formula	symmetry	method	remark	E_form [eV per atom]
Ti2CN	R-3m	DFT-PBEsol	-	-1.45
ordered Hf0.5Zr0.5O2	P21/c, No. 14	DFT-PBE	-	-3.48
YSc2AlN4	I-4m2	SevenNet-0+D3(BJ) (machine-learned potential)	-	-1.71
InSb3Se3Te3	R3m	r2SCAN+rVV10	doubtful: it includes the strain energy of another functional's geometry	-0.25
ordered SnS0.5Se0.5	Amm2, No. 38	r2SCAN+rVV10	doubtful: it includes the strain energy of another functional's geometry	-0.48
ordered Sn0.125Si0.375Ge0.5	P3m1, No. 156	DFT-PBEsol	doubtful: it includes the strain energy of another functional's geometry	0.09
ZrSiCSn	P3m1, No. 156	DFT-PBE	doubtful: the cell's symmetry or starting geometry may have kept it from a lower structure	0.46
CaMnOS	Pmmm, No. 47	DFT-PBE	-	-1.48